First-principles data

PBEsol gives Zr$_{5}$NbB$_{5}$ (#12) a density of states within about 0.4 eV of the Fermi level of 0.514 states/eV per atom.
HSE06 predicts that the neutral O interstitial in AuCo<sub>2</sub>Te<sub>4</sub> (I4<sub>1</sub>/amd, no. 141) (calculated in a cell of 28 atoms) has a density of states within about 0.4 eV of the Fermi level of 0.251 states/eV per atom.
HSE12s gives $\mathrm{Hg_{Au}}$ in Pd$_{3}$Au$_{2}$In$_{2}$ (#166) (1 out of 8) a density of states within about 0.4 eV of the Fermi level of 0.274 states/eV per atom.
WC predicts that Ta$_{2}$W$_{6}$NbMo (#38) has a density of states within about 0.4 eV of the Fermi level of 0.478 states/eV per atom.
PBEsol predicts that V$_{3}$Ag$_{2}$ (#69) has a density of states within about 0.4 eV of the Fermi level of 0.825 states/eV per atom.
HISS gives HgPo (#225) a density of states within about 0.4 eV of the Fermi level of 0.443 states/eV per atom.
HSE12s predicts that neutral $\mathrm{v_{Ca}}$ in CaFe$_{2}$Al$_{3}$ (#63) (24-atom supercell) has a density of states within about 0.4 eV of the Fermi level of 0.332 states/eV per atom, a spin polarisation near the Fermi level of -0.58 %, a net spin moment of the cell of 18.93 μB and a largest spin moment on one atom of 2.803 μB.
MS-PBEl predicts that neutral $\mathrm{v_{Hf}}$ (next to 12 Al, 1 Hf and 3 Sc) in ScHf$_{3}$Al$_{8}$ (#156) (36-atom supercell) has a density of states within about 0.4 eV of the Fermi level of 0.387 states/eV per atom.